First-principles data

At the HSE06 hybrid DFT level, the Mg_Si–H_i pair in 4H-silicon carbide (in its lowest form at each charge) (remark: not checked against measurements) shows a relaxation volume in charge state +1 with the Fermi level at the valence band maximum of 9.1 Å3, a trace of the relaxation volume tensor for q = +1, EF at the CBM of 9.5 Å3, a slope of defect formation energy vs. (001) biaxial tensile strain, charge state +1, Fermi level at VBM of -295 meV/%, a rate of change of the formation energy with uniaxial-stress tensile strain along [100], q = +1, Fermi energy at the valence band edge, lowest value over orientations of -119 meV/% and a formation energy change per unit tensile strain under [100] uniaxial stress, highest value over orientations, q = +1, EF at the valence band maximum of -111 meV/%.

At the HSE06 hybrid DFT level, the Fe_Ga–Mg_Ga pair in beta-gallium oxide (space group C2/m, #12) (in its lowest form at each charge) (remark: not checked against measurements) shows an Ω_rel at q = 0 of 1.8 Å3.

At the HSE06 hybrid DFT level, the Si_Hf–Ti_Hf pair in monoclinic hafnium oxide (space group P21/c, #14) (in its lowest form at each charge) (remark: not checked against measurements) shows a relaxation volume in charge state -1 with the Fermi level at the valence band maximum of -0.5 Å3 and a trace of the relaxation volume tensor for q = -1, EF at the CBM of -0.5 Å3.

According to r2SCAN meta-GGA, the point defect Ag_Ga in cubic gallium arsenide (in its lowest form at each charge) has an Ω_rel at q = 0 of 5.1 Å3, a formation energy sensitivity to equibiaxial tensile strain in the (001) plane for the defect with charge 0, ∂E_form/∂ε of -27 meV/%, a lowest slope of formation energy vs. tensile strain among defect orientations, uniaxial stress along [110], charge 0 of -13 meV/% and a maximum ∂E_form/∂ε over orientations, uniaxial tension along [110] with lateral relaxation, charge state 0 of -13 meV/%.